Computed values

When Cs2NaCrF6 [Fm-3m] is calculated with r²SCAN+U, the energy of formation is -3.13 eV per atom.
We ran PBE on MnNi6In2Ge4 [No. 191] and found that its energy of formation is -0.17 eV per atom.
We ran r²SCAN on Sr2CoSbO6 [No. 36] and found that its energy of formation is -2.21 eV per atom.
When Tl2Bi3O4Br3 [No. 123] is calculated with r²SCAN+rVV10, the energy of formation is -1.22 eV per atom.
When Rb2AgNbSe4 [Fddd] is calculated with r²SCAN+rVV10, the energy of formation is -1.08 eV per atom.
We ran r²SCAN on FrRaBiThO6 [No. 131] and found that its energy of formation is -2.44 eV per atom.
We ran r²SCAN on CuZn2GaS4 [No. 82] and found that its energy of formation is -0.84 eV per atom.
When Na2AgTaS4 [No. 82] is calculated with r²SCAN+rVV10, the energy of formation is -1.01 eV per atom.
When Tl2ZnBr4 [P42/mcm] is calculated with r²SCAN, the energy of formation is -1.00 eV per atom.
We ran PBE on TiW2Cu2 [P4/nmm] and found that its energy of formation is -0.06 eV per atom.
We ran r²SCANh on YMoO4 [No. 2] and found that its energy of formation is -2.85 eV per atom.
We ran PBE on CrCo2B4 [Immm] and found that its energy of formation is -0.40 eV per atom.
We ran HSE06+D3 on EuB2O3F2 [No. 150] and found that its energy of formation is -3.07 eV per atom.
When UIrSn [P-62m] is calculated with PBE, the energy of formation is -0.44 eV per atom.
When Mn2ZnAl2P4 [No. 156] is calculated with r²SCAN+rVV10, the energy of formation is -0.52 eV per atom.
When Ba2CaGa6 [No. 191] is calculated with r²SCAN, the energy of formation is -0.57 eV per atom.